Calculated properties

r2SCAN predicts that CaSn5 (space group P6/mmm) has a mean Bader charge on calcium atoms of 1.37 e and a mean Bader charge on tin atoms of -0.27 e.

r2SCAN predicts that ordered CaRuGe$_{0.5}$Si$_{0.5}$ (space group P4mm) has a B$_{0}$ of 72 GPa.